DFT results

Calculations on monolayer GaSe-type InS on a polar α-In<sub>2</sub>Se<sub>3</sub>-type In<sub>2</sub>S<sub>3</sub> monolayer (1×1 on 1×1 supercells, polar layer strained to fit, its dipole pointing away from the GaSe-type InS on its sixfold side) with rev-vdW-DF2 (remark: not checked against measurements) yield a valence band offset (GaSe-type InS's edge minus the polar layer's) of 0.643 eV, a valence band edge of GaSe-type InS relative to the vacuum below the polar layer of -5.122 eV, a conduction band offset (GaSe-type InS's edge minus the polar layer's) of 1.002 eV and a conduction band edge of GaSe-type InS relative to the vacuum below the polar layer of -3.556 eV.
Calculations on ML SnS<sub>2</sub> atop polar ML CuGaP<sub>2</sub>Se<sub>6</sub> (√3×√3 supercell stacked on 1×1 with a 30° rotation, lattice mismatch taken up by the polar layer, whose dipole points away from the SnS<sub>2</sub> on its side without Cu) with rev-vdW-DF2 with spin-orbit coupling (remark: not checked against measurements) yield a VBM energy difference ΔE<sub>VBM</sub> (SnS<sub>2</sub> minus polar layer) of -0.939 eV, an E<sub>v</sub> of SnS<sub>2</sub> (vacuum level below the polar layer set to zero) of -6.456 eV, an E<sub>CBM</sub>(SnS<sub>2</sub>) − E<sub>CBM</sub>(polar layer) of -0.076 eV and a SnS<sub>2</sub> conduction band edge position versus the vacuum level outside the polar layer's bottom surface of -4.914 eV.